r²SCAN predicts that neutral V_{Sb} in HgPd2Sb (Fm-3m) (32-atom simulation cell) has a density of states within about 0.4 eV of the Fermi energy of 0.361 states/eV per atom. LDA predicts that Ga4N3P (P3m1) has a density of states within about 0.4 eV of the Fermi energy of 0.053 states/eV per atom.